DFT results

[r2SCAN+rVV10] Si3N4(10-10) (β phase, clean surface + 3.0 adsorbed HCl per nm²), 1.32 nm² cell (remark: a rebuilt layer, which a real surface needn't reach; from a provisional projection): average Si-N back-bond ICOHP before surface modification (bonds that stay intact, surface Si that receives 1 added Cl) = -9.27 eV, mean ICOHP of the intact Si–N back bonds after modification, for surface Si bonded to 1 added Cl = -8.09 eV
[r2SCAN+rVV10] initially bare cubic TaN(100), after adsorbing 1.3 F per nm², 0.77 nm² cell (remark: from a provisional projection; the starting surface has a lower form): average Ta-N back-bond ICOHP before surface modification (bonds that stay intact, surface Ta that receives 1 added F) = -4.08 eV, mean ICOHP of the intact Ta–N back bonds after modification, for surface Ta bonded to 1 added F = -3.68 eV